NbCu in R-3m by PBEsol => volume per atom 14.9 Å³ per atom